Simulation summary

DFT-r2SCAN gives K$_2$Au$_4$AsP in I-4 (m/n superlattice, m = 1, n = 1) an E$_f$ of -0.39 eV/atom. DFT-HSE06 gives HfRu$_2$Cu in P4/mmm (remark: doubtful: it includes the strain energy of another functional's geometry) an E$_f$ of -0.26 eV/atom. SCAN predicts that LiNbO3-type MgTiO3 in R3c (remark: doubtful: it includes the strain energy of another functional's geometry) has an E$_f$ of -3.30 eV/atom. Experiment gives MgTiO3 (trigonal, R-3) a formation enthalpy of -3.2598 eV/atom (298 K). DFT-PBEsol gives ScTiGa in P4/nmm an E$_f$ of -0.46 eV/atom. DFT-PBEsol predicts that La2Ce2Au3Ga in Pmm2 (1 + 1 superlattice) has an E$_f$ of -0.59 eV/atom. DFT (LDA) predicts that AgAuP$_2$O$_4$ in Pm (m/n superlattice, m = 1, n = 1) (remark: doubtful: it relaxed to a cell whose proportions differ from the given one's by over 8%) has an E$_f$ of -1.32 eV/atom. SOGGA predicts that Hf$_4$Au$_2$AlIn in P4/nmm (m/n superlattice, m = 2, n = 2) has an E$_f$ of -0.41 eV/atom. PET-OMat-S (machine-learned potential) predicts that NbIrNi$_4$ in F-43m has an E$_f$ of -0.25 eV/atom.